Calculated properties

1. Cu2AgAl3O6 in C2/m: DFT (r2SCAN) average distance from Cu to its 2 nearest neighbors 1.906 Å, average distance from Ag to its 2 nearest neighbors 2.029 Å